Computed values

(100) twin boundary in monoclinic HfO2 with N substituted on an O site, charge -1, one solute atom per 1.10 nm²; r2SCAN meta-GGA (remark: not checked against measurements; no finite-size charge correction); solute segregation energy to the energetically preferred site from a substitutional site in bulk HfO2 (negative if bound): -0.05 eV